First-principles data

PBE0-D3(BJ)//ωB97X-D3(BJ) predicts that the gas-phase ion-pair formation e⁻ + W(O)H → WO⁺ + H⁻ + e⁻ (remark: not checked against measurements) has a thermochemical reaction threshold ΔE(0 K) of 10.02 eV.

LAK on r2SCAN geometries predicts that an O atom (bonded to 2 In and 2 Ga at 1.85 to 2.48 Å) in amorphous InGaZnO4 (cooled at 270 K/ps) (defect-free, quenched sample 6) (remark: such values missed their lab check; a learned potential made the glass) has a ¹⁷O NMR quadrupolar coupling parameter C_Q of -1.80 MHz.

rev-vdW-DF2 predicts that the reaction Ni(Cp)* → Ni(cyclo[CCHCHCHCH])* + H* on Al/Ni-terminated NiAl(110) precovered with 3.2 I per nm² (0.94 nm² cell) (remark: this method puts whole depositions too far uphill) has a reaction energy with each species adsorbed separately of 0.95 eV.

HSE06 on r2SCAN geometries predicts that a Ga atom (neighbours O at 1.81 and 1.89 Å; H at 1.58 and 1.62 Å; nearest metal Ga at 3.03 Å; 1.58 Å from the defect) at an O vacancy holding two H (charge 0; as two H on metals; the missing O was bonded to 2 In, 1 Ga and 1 Zn; nearest metals In at 1.8 Å, Ga at 2.1 Å, Zn at 2.4 Å, In at 2.4 Å and In at 3.4 Å) in amorphous 2:3:1 indium-gallium-zinc oxide (remark: such values missed their lab check; a learned potential made the glass) has a gallium-71 quadrupolar coupling C_Q of 16.6 MHz and a quadrupole asymmetry parameter η of 0.39.